DFT results

h-boron nitride, molybdenum atom occupying a boron lattice site / r2SCAN+rVV10 / shortest Mo–N bond length, q = +2: 1.85 Å / Mo off-site displacement, q = +2: 1.10 Å / shortest Mo–N bond length, q = +1: 1.90 Å / Mo off-site displacement, q = +1: 1.21 Å / shortest Mo–N bond length, q = -1: 1.96 Å / Mo off-site displacement, q = -1: 1.45 Å
Al7BN8 (Cm), molybdenum atom occupying a boron lattice site, ordered alloy / HSE06 / shortest Mo–N bond length, q = +3: 1.85 Å / Mo off-site displacement, q = +3: 0.12 Å / shortest Mo–N bond length, q = +2: 1.89 Å / Mo off-site displacement, q = +2: 0.19 Å / shortest Mo–N bond length, q = +1: 1.98 Å / Mo off-site displacement, q = +1: 0.27 Å
tritantalum pentanitride (Ta3N5) (Cmcm), molybdenum interstitial defect / r²SCAN / shortest Mo–N bond length, q = +6: 1.95 Å / shortest Mo–N bond length, q = +5: 2.12 Å / shortest Mo–N bond length, q = +4: 2.16 Å / shortest Mo–N bond length, q = +2: 2.19 Å / shortest Mo–N bond length, q = 0: 2.13 Å
YAl3N4 (yttrium aluminum nitride) (Cm), molybdenum interstitial defect, ordered alloy / r²SCAN (remark: this charge state isn't settled) / shortest Mo–N bond length, q = +6: 1.83 Å / shortest Mo–N bond length, q = +4: 1.86 Å / shortest Mo–N bond length, q = +3: 2.18 Å / shortest Mo–N bond length, q = +2: 2.25 Å / shortest Mo–N bond length, q = +1: 2.34 Å / shortest Mo–N bond length, q = -1: 1.90 Å